DFT results

Formula  Case  Functional  Remark  ¹⁷O quadrupolar coupling constant C_Q [MHz]
amorphous InGaZnO4 (a-InGaZnO4)  O atom (bonded to 1 In, 2 Ga and 1 Zn; 3.53 Å from the defect) at an O vacancy holding one H (charge -1; as H on metal; the missing O was bonded to 3 In and 1 Ga; nearest metals In at 1.6 Å, In at 1.8 Å, In at 2.2 Å, Zn at 3.5 Å and Ga at 3.6 Å)  HSE06 on r²SCAN geometries  such values missed their lab check; a learned potential made the glass; metals trap two of the electrons, and in HSE06 such forms are almost never as stable as charge +1  -2.46
amorphous gallium zinc oxide with an atomic Ga:Zn ratio of 2:1  O atom (bonded to 2 Ga and 2 Zn; to 2 Ga and 1 Zn without the defect; 2.49 Å from the defect) at an O vacancy (charge 0; the missing O was bonded to 2 Ga and 2 Zn; nearest metals Ga at 1.4 Å, Ga at 1.6 Å, Zn at 2.1 Å, Zn at 2.6 Å and Ga at 3.4 Å)  HSE06 on r²SCAN geometries  such values missed their lab check; a learned potential made the glass; the sign means little, as η is near 1  4.24
amorphous indium gallium oxide with an atomic In:Ga ratio of 3:1  O atom (bonded to 3 In at 2.07 to 2.15 Å), melt-quench model no. 4, without defects  LAK on r²SCAN geometries  such values missed their lab check; a learned potential made the glass  4.71